Simulation summary

baddeleyite-type hafnium oxide, La_Hf-Va_O, O site, CN = 3 (Hf), d_avg = 2.08 Å, M = 0 μB (q = +1), 1 μB (q = 0) / DFT-r2SCAN (remark: from an extrapolated curve; such barriers missed their lab check, and real ones can be far lower) / classical barrier for electron capture at charge state +1 (configuration-coordinate diagram): 0.01 eV